Formula; System; Theory; Remark; Mean cation–O bond length for 4-coordinate O at the surface [Å]; Average Bader charge of 4-fold coordinated surface O [e]; ⟨M–H2O⟩ bond length for surface H2O on 1 metal center [Å]; Average Bader charge on surface H2O species coordinated to 1 metal atom [e]; Average Bader charge of surface OH3 not bonded to any cation [e]
self-standing CeO2(111) film of 5 cationic layers derived from the bulk Fm-3m fluorite structure; adsorbate density 5 HF/51 Å² on each face; r²SCAN+rVV10; not checked against measurements; 2.35; -1.18; 2.56; 0.05; 0.79